Within DFT-r2SCAN, MgZnIn4Se8 (R3m) is found to have a calculated smallest direct gap of 0.377 eV.